Relaxed structures from a DFT study of interstitial Ag at the 90° Shockley partial in Si (Fd-3m)

They can include metastable forms and reference structures, such as a clean host or a free molecule. Learned potentials proposed many of the starting structures, and made any amorphous part.

The defect in the dipole's cell (AgSi576, charge -1), relaxed in r2SCAN:
577
Lattice="18.8602 -18.9094 0.0129 21.0645 18.9094 -0.0214 0 0 15.3992" pbc="T T T"
Si 19.639 -16.15 0.017
Si 21.827 -15.348 0.018
Si 15.065 -12.998 0.014
Si 21.734 -12.992 0.013
Si 17.285 -12.208 0.016
Si 23.92 -12.162 0.012
Si 10.555 -9.848 0.015
Si 17.248 -9.845 0.012
Si 23.891 -9.82 0.008
Si 19.471 -9.065 0.012
Si 19.495 -6.71 0.012
Si 26.114 -6.698 0
Si 8.261 -5.878 0.009
Si 15.064 -5.895 0.005
Si 21.715 -5.926 0.009
Si 28.328 -5.929 0.022
Si 21.807 -3.577 0.01
Si 28.368 -3.581 0.034
Si 15.164 -3.533 0.005
Si 3.679 -2.755 0.018
Si 17.433 -2.76 0.005
Si 24.029 -2.803 0.004
Si 17.739 -0.414 0.013
Si 1.081 0.397 0.028
Si 19.97 0.397 -0.005
Si 20.272 2.742 0.008
Si 34.011 2.708 0.014
Si 7.342 2.792 0.001
Si 13.752 2.891 0.017
Si 22.52 3.541 0.007
Si 36.221 3.548 0.002
Si 15.964 3.599 0.008
Si 16.023 5.935 0.009
Si 22.631 5.9 0.005
Si 29.376 5.894 0.02
Si 18.235 6.705 0.004
Si 24.87 6.683 0.007
Si 31.623 6.67 -0.001
Si 24.899 9.05 0.003
Si 11.641 9.062 -0.01
Si 18.252 9.052 0.004
Si 13.849 9.822 0.023
Si 20.46 9.846 -0.002
Si 27.132 9.836 0.013
Si 20.422 12.203 -0.005
Si 27.106 12.21 0
Si 16.02 12.93 -0.011
Si 22.631 12.996 -0.006
Si 22.535 15.354 -0.009
Si 18.103 16.131 -0.013
Si 30.588 -2.861 0.146
Si 3.347 -0.396 0.079
Si 7.632 0.43 0.07
Si 29.331 3.499 0.055
Si 13.823 12.155 0.054
Si 13.354 0.609 0.263
Si 31.152 -0.623 0.639
Si 11.14 0.617 1.254
Si 33.351 -0.606 1.661
Si 11.719 -3.424 1.806
Si 10.584 2.868 1.759
Si 16.321 -16.147 1.94
Si 18.522 -15.347 1.943
Si 18.417 -12.991 1.938
Si 25.023 -12.958 1.923
Si 13.894 -12.249 1.937
Si 20.624 -12.202 1.937
Si 13.889 -9.859 1.929
Si 20.585 -9.848 1.933
Si 27.182 -9.819 1.907
Si 16.125 -9.063 1.939
Si 29.401 -9.094 1.925
Si 9.43 -9.034 1.942
Si 22.793 -9.049 1.935
Si 29.391 -6.774 1.932
Si 16.157 -6.689 1.941
Si 22.814 -6.702 1.932
Si 9.435 -6.633 1.93
Si 18.399 -5.913 1.938
Si 25.028 -5.92 1.927
Si 11.684 -5.822 1.869
Si 18.503 -3.551 1.942
Si 25.108 -3.572 1.929
Si 4.833 -3.531 1.948
Si 33.74 -2.9 1.923
Si 20.747 -2.757 1.932
Si 14.054 -2.703 1.909
Si 21.02 -0.404 1.92
Si 27.546 -0.431 1.896
Si 23.269 0.39 1.889
Si 37.712 0.403 1.915
Si 16.979 2.748 1.938
Si 23.619 2.732 1.924
Si 4.076 2.762 1.933
Si 32.73 3.397 1.93
Si 19.205 3.541 1.934
Si 25.904 3.507 1.936
Si 6.228 3.609 1.904
Si 12.719 3.728 1.921
Si 32.722 5.812 1.92
Si 19.308 5.896 1.93
Si 25.994 5.879 1.926
Si 12.74 6.036 1.93
Si 14.956 6.735 1.934
Si 21.532 6.694 1.928
Si 8.342 6.768 1.861
Si 28.267 9.039 1.939
Si 14.955 9.063 1.944
Si 21.562 9.055 1.926
Si 17.156 9.842 1.93
Si 23.785 9.848 1.925
Si 17.118 12.184 1.928
Si 23.757 12.213 1.923
Si 19.309 12.986 1.921
Si 25.98 13.013 1.926
Si 19.21 15.337 1.913
Si 21.395 16.143 1.915
Si 21.083 18.502 1.926
Si 31.586 -6.012 2.016
Si 27.319 -2.789 1.954
Si 7.058 -2.703 1.955
Si 14.534 -0.377 2.009
Si 4.479 0.415 1.999
Si 16.751 0.395 1.963
Si 30.384 2.662 2.034
Si 28.249 6.647 1.967
Si 31.563 -3.686 2.083
Si 6.793 -0.337 2.105
Si 29.784 0.34 2.299
Si 11.239 -0.34 3.462
Si 34.251 0.341 3.679
Si 9.472 3.684 3.694
Si 26.082 -9.071 3.839
Si 12.772 -9.029 3.846
Si 12.788 -6.632 3.824
Si 24.052 -2.765 3.849
Si 10.66 -2.646 3.753
Si 24.275 -0.414 3.829
Si 36.563 -0.418 3.782
Si 1.103 0.405 3.846
Si 26.483 0.38 3.799
Si 33.981 2.708 3.827
Si 13.694 2.781 3.828
Si 22.526 3.538 3.849
Si 36.206 3.533 3.834
Si 22.638 5.901 3.849
Si 9.451 6.009 3.763
Si 24.881 6.691 3.847
Si 24.914 9.064 3.847
Si 20.414 12.192 3.847
Si 27.148 12.259 3.847
Si 22.621 12.986 3.845
Si 22.518 15.342 3.839
Si 18.102 16.144 3.835
Si 19.645 -16.146 3.868
Si 21.832 -15.342 3.87
Si 15.059 -13.011 3.857
Si 21.731 -12.993 3.862
Si 17.282 -12.216 3.861
Si 23.923 -12.195 3.858
Si 10.546 -9.866 3.861
Si 17.253 -9.852 3.859
Si 23.882 -9.853 3.856
Si 19.477 -9.065 3.858
Si 19.507 -6.707 3.857
Si 26.079 -6.743 3.85
Si 28.294 -6.036 3.851
Si 15.045 -5.873 3.864
Si 21.728 -5.91 3.856
Si 8.323 -5.799 3.863
Si 28.309 -3.727 3.859
Si 21.828 -3.557 3.852
Si 34.81 -3.612 3.877
Si 15.12 -3.499 3.87
Si 8.312 -3.385 3.853
Si 3.654 -2.764 3.863
Si 17.409 -2.75 3.868
Si 3.335 -0.404 3.87
Si 17.716 -0.404 3.928
Si 13.436 0.424 3.9
Si 19.98 0.391 3.879
Si 20.281 2.742 3.857
Si 26.986 2.703 3.884
Si 7.298 2.895 3.856
Si 15.914 3.548 3.858
Si 29.36 5.828 3.914
Si 16.002 5.9 3.858
Si 31.606 6.641 3.853
Si 18.218 6.682 3.853
Si 11.645 6.773 3.851
Si 18.242 9.033 3.85
Si 11.636 9.093 3.858
Si 13.855 9.815 3.875
Si 20.45 9.835 3.851
Si 27.151 9.868 3.855
Si 13.835 12.138 3.905
Si 16.015 12.954 3.859
Si 30.445 -2.865 4.014
Si 29.319 3.432 3.982
Si 7.707 0.605 4.122
Si 29.883 -0.615 4.527
Si 9.911 0.609 5.123
Si 27.677 -0.613 5.529
Si 10.45 2.852 5.627
Si 11.709 -3.434 5.739
Si 33.405 -0.432 5.708
Si 37.692 0.394 5.703
Si 8.356 6.748 5.714
Si 21.099 18.51 5.741
Si 16.295 -16.155 5.784
Si 18.504 -15.358 5.791
Si 18.408 -12.999 5.789
Si 25.022 -12.944 5.796
Si 13.934 -12.208 5.783
Si 20.617 -12.21 5.788
Si 20.578 -9.855 5.786
Si 13.907 -9.833 5.77
Si 27.189 -9.828 5.76
Si 16.141 -9.052 5.782
Si 22.786 -9.061 5.78
Si 29.395 -9.063 5.793
Si 9.429 -9.043 5.788
Si 16.17 -6.686 5.778
Si 22.803 -6.715 5.782
Si 29.385 -6.74 5.8
Si 9.433 -6.643 5.785
Si 31.591 -6 5.837
Si 18.412 -5.913 5.782
Si 25.013 -5.944 5.776
Si 11.678 -5.83 5.762
Si 18.519 -3.556 5.78
Si 25.069 -3.608 5.779
Si 4.818 -3.548 5.779
Si 27.279 -2.895 5.767
Si 20.765 -2.757 5.78
Si 33.692 -2.795 5.778
Si 7.028 -2.706 5.769
Si 14.015 -2.697 5.819
Si 21.055 -0.411 5.793
Si 4.321 0.409 5.82
Si 16.587 0.403 5.849
Si 23.288 0.402 5.774
Si 16.964 2.743 5.787
Si 23.606 2.748 5.781
Si 4.08 2.773 5.782
Si 19.2 3.533 5.779
Si 25.873 3.534 5.785
Si 32.851 3.509 5.785
Si 6.237 3.631 5.8
Si 12.665 3.582 5.754
Si 12.707 5.928 5.761
Si 19.305 5.892 5.777
Si 25.978 5.898 5.78
Si 32.778 5.883 5.774
Si 14.922 6.69 5.783
Si 21.532 6.685 5.775
Si 28.23 6.672 5.807
Si 14.939 9.03 5.795
Si 21.56 9.046 5.773
Si 28.26 9.056 5.786
Si 17.147 9.812 5.775
Si 23.784 9.836 5.773
Si 17.119 12.155 5.769
Si 23.752 12.201 5.768
Si 19.304 12.985 5.769
Si 25.972 12.998 5.769
Si 19.212 15.343 5.762
Si 21.4 16.147 5.764
Si 31.563 -3.676 5.885
Si 6.529 -0.372 5.881
Si 14.267 -0.336 5.947
Si 30.628 2.681 5.887
Si 31.219 0.369 6.163
Si 9.816 -0.371 7.309
Si 26.755 0.339 7.539
Si 10.409 -2.679 7.596
Si 24.438 -0.412 7.641
Si 34.508 0.37 7.597
Si 9.468 3.676 7.587
Si 9.443 5.999 7.64
Si 19.64 -16.15 7.716
Si 21.828 -15.348 7.717
Si 15.066 -12.997 7.713
Si 21.735 -12.991 7.713
Si 17.287 -12.205 7.716
Si 23.92 -12.161 7.712
Si 10.547 -9.862 7.716
Si 17.253 -9.84 7.712
Si 23.891 -9.82 7.708
Si 12.78 -9.051 7.697
Si 19.478 -9.056 7.711
Si 26.099 -9.038 7.685
Si 12.809 -6.667 7.674
Si 19.507 -6.697 7.712
Si 26.114 -6.698 7.7
Si 8.26 -5.879 7.709
Si 15.063 -5.898 7.705
Si 21.732 -5.906 7.709
Si 28.327 -5.93 7.722
Si 28.366 -3.583 7.73
Si 34.801 -3.636 7.677
Si 8.185 -3.506 7.697
Si 15.163 -3.533 7.705
Si 21.836 -3.548 7.71
Si 3.678 -2.755 7.717
Si 17.434 -2.76 7.706
Si 24.068 -2.753 7.701
Si 17.74 -0.412 7.715
Si 36.718 -0.413 7.659
Si 1.084 0.397 7.725
Si 19.976 0.393 7.698
Si 20.271 2.741 7.709
Si 27.022 2.697 7.67
Si 34.009 2.706 7.712
Si 7.342 2.792 7.7
Si 13.751 2.893 7.716
Si 29.326 3.44 7.742
Si 22.52 3.541 7.708
Si 36.219 3.548 7.702
Si 15.962 3.6 7.708
Si 29.362 5.836 7.719
Si 16.023 5.936 7.709
Si 22.628 5.9 7.705
Si 31.607 6.648 7.699
Si 11.648 6.74 7.681
Si 18.235 6.704 7.703
Si 24.869 6.682 7.708
Si 24.897 9.048 7.703
Si 11.64 9.063 7.689
Si 18.252 9.051 7.703
Si 13.849 9.82 7.719
Si 20.46 9.846 7.698
Si 27.131 9.835 7.712
Si 13.823 12.152 7.747
Si 20.422 12.202 7.694
Si 27.104 12.209 7.699
Si 16.016 12.938 7.684
Si 22.631 12.996 7.694
Si 22.535 15.354 7.69
Si 18.098 16.132 7.684
Si 30.582 -2.856 7.848
Si 3.349 -0.396 7.777
Si 7.632 0.43 7.77
Si 13.351 0.611 7.963
Si 31.122 -0.611 8.348
Si 11.138 0.617 8.955
Si 33.327 -0.611 9.354
Si 11.718 -3.424 9.505
Si 10.583 2.869 9.459
Si 16.322 -16.147 9.637
Si 18.523 -15.346 9.641
Si 18.419 -12.99 9.638
Si 25.023 -12.959 9.622
Si 13.893 -12.253 9.636
Si 20.626 -12.199 9.636
Si 13.888 -9.862 9.629
Si 20.589 -9.844 9.633
Si 27.181 -9.82 9.606
Si 16.125 -9.064 9.639
Si 29.4 -9.096 9.625
Si 9.43 -9.036 9.642
Si 22.797 -9.043 9.634
Si 29.39 -6.775 9.631
Si 16.158 -6.689 9.641
Si 22.821 -6.694 9.633
Si 9.434 -6.634 9.629
Si 18.402 -5.911 9.638
Si 25.036 -5.909 9.626
Si 11.683 -5.822 9.569
Si 25.121 -3.557 9.628
Si 4.833 -3.531 9.646
Si 18.509 -3.549 9.642
Si 33.74 -2.901 9.62
Si 20.756 -2.756 9.632
Si 14.053 -2.703 9.608
Si 21.044 -0.407 9.617
Si 27.586 -0.421 9.583
Si 23.311 0.389 9.569
Si 37.714 0.403 9.605
Si 23.629 2.736 9.624
Si 4.075 2.761 9.632
Si 16.978 2.75 9.638
Si 32.725 3.388 9.628
Si 19.205 3.54 9.636
Si 25.917 3.496 9.621
Si 6.227 3.609 9.604
Si 12.718 3.729 9.621
Si 32.719 5.804 9.62
Si 19.307 5.896 9.63
Si 25.995 5.872 9.623
Si 12.739 6.037 9.63
Si 14.956 6.735 9.634
Si 21.532 6.693 9.63
Si 8.341 6.767 9.561
Si 28.267 9.035 9.636
Si 14.955 9.063 9.642
Si 21.561 9.054 9.626
Si 17.156 9.841 9.626
Si 23.784 9.848 9.626
Si 17.117 12.184 9.62
Si 23.756 12.213 9.622
Si 19.309 12.986 9.619
Si 25.979 13.013 9.625
Si 19.209 15.336 9.609
Si 21.394 16.143 9.612
Si 21.083 18.502 9.62
Si 31.589 -6.025 9.71
Si 27.337 -2.78 9.658
Si 7.057 -2.703 9.655
Si 14.531 -0.376 9.708
Si 4.479 0.415 9.698
Si 16.748 0.396 9.661
Si 30.377 2.654 9.725
Si 28.251 6.64 9.657
Si 31.569 -3.704 9.768
Si 6.793 -0.337 9.805
Si 29.785 0.348 9.994
Si 11.238 -0.34 11.162
Si 34.267 0.337 11.356
Si 9.472 3.684 11.394
Si 26.082 -9.07 11.539
Si 12.773 -9.026 11.546
Si 26.08 -6.742 11.55
Si 12.789 -6.63 11.523
Si 24.054 -2.764 11.549
Si 10.659 -2.646 11.453
Si 24.284 -0.415 11.528
Si 36.574 -0.419 11.473
Si 1.101 0.404 11.543
Si 26.488 0.392 11.471
Si 33.985 2.702 11.522
Si 13.694 2.781 11.527
Si 22.531 3.536 11.549
Si 36.207 3.531 11.532
Si 9.451 6.009 11.463
Si 24.883 6.687 11.546
Si 18.242 9.034 11.549
Si 24.915 9.062 11.546
Si 20.414 12.192 11.546
Si 27.147 12.258 11.544
Si 22.62 12.986 11.545
Si 22.517 15.342 11.538
Si 18.106 16.142 11.532
Si 19.645 -16.147 11.567
Si 21.831 -15.343 11.569
Si 15.059 -13.012 11.556
Si 21.731 -12.993 11.562
Si 17.282 -12.217 11.56
Si 23.923 -12.195 11.557
Si 10.549 -9.863 11.562
Si 17.253 -9.853 11.558
Si 23.883 -9.852 11.555
Si 19.477 -9.066 11.558
Si 19.507 -6.708 11.557
Si 28.295 -6.037 11.553
Si 15.047 -5.871 11.563
Si 21.728 -5.911 11.557
Si 8.323 -5.799 11.562
Si 28.316 -3.728 11.562
Si 21.83 -3.559 11.554
Si 34.818 -3.624 11.565
Si 15.122 -3.497 11.569
Si 8.311 -3.385 11.553
Si 3.653 -2.764 11.562
Si 17.41 -2.748 11.566
Si 3.334 -0.404 11.568
Si 17.72 -0.401 11.621
Si 13.436 0.424 11.6
Si 19.985 0.391 11.571
Si 20.283 2.741 11.557
Si 26.991 2.708 11.584
Si 7.297 2.895 11.555
Si 15.913 3.549 11.558
Si 29.365 5.841 11.609
Si 16.001 5.902 11.558
Si 22.639 5.9 11.55
Si 31.61 6.646 11.552
Si 18.217 6.683 11.553
Si 11.645 6.772 11.551
Si 11.636 9.093 11.558
Si 13.856 9.812 11.576
Si 20.45 9.836 11.551
Si 27.151 9.867 11.552
Si 13.837 12.135 11.604
Si 16.019 12.945 11.554
Si 30.465 -2.892 11.7
Si 29.32 3.447 11.667
Si 7.706 0.605 11.822
Si 29.922 -0.642 12.175
Si 9.91 0.608 12.823
Si 27.662 -0.612 13.205
Si 10.45 2.852 13.327
Si 11.71 -3.432 13.438
Si 33.495 -0.464 13.399
Si 37.694 0.394 13.4
Si 8.356 6.749 13.413
Si 21.1 18.509 13.44
Si 16.295 -16.157 13.483
Si 18.504 -15.359 13.49
Si 18.407 -13 13.489
Si 25.022 -12.944 13.495
Si 13.938 -12.204 13.482
Si 20.616 -12.211 13.488
Si 20.577 -9.856 13.486
Si 13.909 -9.829 13.469
Si 27.19 -9.828 13.459
Si 16.141 -9.051 13.481
Si 22.786 -9.063 13.479
Si 29.396 -9.063 13.493
Si 9.431 -9.039 13.488
Si 16.169 -6.686 13.477
Si 22.801 -6.717 13.482
Si 29.389 -6.74 13.5
Si 9.435 -6.641 13.484
Si 31.597 -6.005 13.538
Si 18.409 -5.914 13.48
Si 25.013 -5.943 13.475
Si 11.679 -5.828 13.462
Si 18.516 -3.557 13.479
Si 25.069 -3.607 13.478
Si 4.818 -3.549 13.478
Si 27.284 -2.897 13.474
Si 20.758 -2.76 13.479
Si 33.713 -2.824 13.476
Si 7.028 -2.706 13.469
Si 14.016 -2.696 13.518
Si 21.045 -0.413 13.489
Si 4.319 0.409 13.52
Si 16.591 0.403 13.546
Si 23.267 0.399 13.461
Si 16.967 2.744 13.485
Si 23.608 2.742 13.483
Si 4.079 2.773 13.481
Si 19.202 3.535 13.478
Si 25.87 3.538 13.479
Si 32.869 3.518 13.482
Si 6.237 3.631 13.499
Si 12.665 3.582 13.454
Si 12.707 5.928 13.461
Si 19.306 5.894 13.477
Si 25.984 5.901 13.481
Si 32.784 5.892 13.472
Si 14.922 6.691 13.484
Si 21.533 6.686 13.475
Si 28.232 6.684 13.5
Si 14.939 9.031 13.497
Si 21.561 9.046 13.473
Si 28.261 9.062 13.484
Si 17.148 9.811 13.475
Si 23.785 9.836 13.472
Si 17.12 12.153 13.469
Si 23.752 12.201 13.467
Si 19.305 12.985 13.469
Si 25.973 12.997 13.469
Si 19.213 15.342 13.462
Si 21.401 16.146 13.464
Si 31.573 -3.681 13.585
Si 6.528 -0.372 13.581
Si 14.27 -0.336 13.646
Si 30.638 2.704 13.559
Si 31.316 0.354 13.771
Ag 29.048 0.844 14.902
Si 9.817 -0.37 15.009
Si 10.41 -2.678 15.295
Si 26.587 0.336 15.277
Si 34.527 0.376 15.305
Si 9.468 3.676 15.286
Si 9.443 5.999 15.34
Si 12.786 -9.041 15.396
Si 26.099 -9.038 15.384
Si 12.814 -6.661 15.373
Si 34.809 -3.645 15.385
Si 8.187 -3.505 15.397
Si 24.314 -0.476 15.354
Si 36.732 -0.413 15.364
Si 26.992 2.719 15.381
Si 11.649 6.74 15.381
